Computed values

WCl5 on an otherwise clean Al(111) surface, 0.91 intact molecules per nm² by r²SCAN+rVV10 -> work function shift upon adsorption 1.25 eV, absolute value of the Hirshfeld magnetic moment on the adsorbate 1.39 Bohr magnetons
elementary step Ir(CH2CHCH2)(CO)3* → Ir(CO)3* + CH2CHCH2* on Ir(111) in the presence of 3.1 preadsorbed CH2CHCH2 per nm², A = 1.61 nm² by RPBE//rev-vdW-DF2 (remark: the barrier may be far too high, as the path may not begin at the reactant's lowest pose; the clean surface was searched harder than the layer) -> transition-state destabilization relative to the clean surface, both energies referenced to the gas (positive = less stable) 1.85 eV
CaF2 (space group Fm-3m), interstitial Au, with the pure elements as reservoirs by HSE06 hybrid DFT (remark: a lower state may be missing; not checked against measurements) -> formation energy for EF in the middle of the band gap 5.49 eV, most stable charge state with the Fermi level at midgap 1 e, defect formation energy of the +1 charge state for EF at the valence band edge 0.77 eV
O abstraction from HCOOH* to give CHOH* and O* on Ru(10-15) bearing 1.8 PhEt per nm², 1.69 nm² cell, PhEt: ethylbenzene by harmonic transition-state theory on optB88-vdW//rev-vdW-DF2 (remark: the same calculation in rev-vdW-DF2 missed its lab check on clean surfaces' barriers) -> log10 of the reverse rate coefficient in s⁻¹ per surface site at 300 °C, for unit coverages of the reacting species -0.2
Ge(110), with one H on each top Ge atom, etch step (*Ge)(*GeH)2GeH + HCl(g) → (*GeH)2GeHCl + *GeH (HCl breaking the Ge-Ge back bond), 1.36 nm² cell by transition-state theory on HSE06-D3(BJ)//r²SCAN+rVV10 with a ωB97M-V cluster correction (remark: r2SCAN+rVV10 missed its lab check on barriers) -> log10(r/s⁻¹) for barrier crossing per vacant site from the gas at 1 Torr and 25 °C -32.5, log10(r/s⁻¹) for barrier crossing per vacant site from the gas at 1 Torr and 250 °C -17.1, log10(r/s⁻¹) for barrier crossing per vacant site from the gas at 1 Torr and 600 °C -8.7, log₁₀[k(25 °C)/s⁻¹] for reaction from the adsorbed complex -25.6
bare NiSi(010), in the setting Pnma, whose b is the shortest axis, F atom (bonded to Ta; F-Ta 1.84 Å) of intact adsorbed TaF5, coverage 0.89 per nm² by r²SCAN+rVV10 (remark: the thin slab distorts; the surface is metastable, as it has a lower form; partly dissociated, with a bond stretched by over 18%; at best metastable, as a reacted form is lower) -> perpendicular height above the outermost heavy atom of the adsorbate-free substrate 3.1 Å
gaseous CHCl, name: chloromethylene by binary-encounter-Bethe (BEB) theory on G0W0 levels//ωB97X-D3(BJ) (remark: not checked against measurements; a ground state's spin is unsure) -> incident electron energy at maximum ionization cross section 70 eV
reaction SiHCl3* → SiCl3* + H* on Si-terminated CoSi2(111) precovered with 6.3 CH2CHCH2 per nm², A = 1.12 nm² by harmonic transition-state theory on rev-vdW-DF2 (remark: this method missed its lab check on clean surfaces' barriers; the surface itself rearranges; the barrier may be too high, as the path starts above the reactants' lowest state; the layer rearranges into a higher form than its reference, and a lower one may exist; the search may have missed a lower arrangement of the layer; the barrier may be too low, as DFT didn't follow the whole path; may be too fast, as any rise to the separated fragments isn't counted) -> decadic logarithm of the forward rate coefficient in s⁻¹ at 200 °C -9.8, decadic logarithm of the forward rate coefficient in s⁻¹ at 300 °C -5.9, decadic logarithm of the forward rate coefficient in s⁻¹ at 400 °C -3.2
non-crystalline HfO2 carrying 6.7 fluorine atoms per nm² of surface, surface Hf atom (bonded to 6 O, and to F of the adsorbate; 3.7 Å below the adsorbate-free surface's top heavy atom) beside intact adsorbed WF6, adsorption density 0.84 nm⁻² by r²SCAN on r²SCAN+rVV10 geometries (remark: one small patch, and a learned potential made the glass; the surface is metastable, as it has a lower form; a bond of the surface opens) -> ground-state partial charge on Hf from Bader analysis 2.66 e, q_Bader(Hf) with the core hole (hole charge included) 2.81 e
cubic BAs (space group F-43m), Ag on B's site by G0W0@r²SCAN + r²SCAN relaxation energies (remark: less sure for a partly filled d or f shell; a charge may not be stable; not converged with the cell's size; not checked against measurements) -> (2−/−) CTL above the VBM 1.57 eV
bixbyite diindium trioxide (space group #206), Sn atom occupying an In lattice site neighboring an O self-interstitial, charge 0, spin 1/2, on the In site with 6 O at a mean 2.19 Å, about C1 symmetry, nucleus: In with 6 O at 2.13 to 2.31 Å, 3.17 Å from the atom with the most spin by r²SCAN on HSE06 geometries (remark: this charge is never the stable one; the isotropic part lacks core polarization) -> indium-115 isotropic HFC constant -59.7 MHz, axial component of the ¹¹⁵In hyperfine tensor, (A∥ − a_iso)/2 -1.32 MHz
β-ZrF4(100) plus one ZrF4 formula unit, ligand transfer F* + SiCl4 → Cl* + SiFCl3, which hands Cl to the added Zr atom (originally bonded to 6 F; already with 2 Cl in place of as many F), cell area 1.54 nm² by HSE06-D3(BJ)//r²SCAN+rVV10 (remark: r2SCAN+rVV10 missed its lab check on barriers; the product has a lower form) -> overall barrier height with desorption, max(Ej − Ei) for state j after state i 0.94 eV